First-principles data

With r2SCAN+rVV10, we obtain for the (112) facet of ThMo2Ge2C [P4/mbm] a surface energy of 1.96 J/m2.
Calculations on the (121) facet of perovskite InCrO3 with r2SCAN yield an adsorption energy of NH3 on a metal or metalloid ion of -1.65 eV.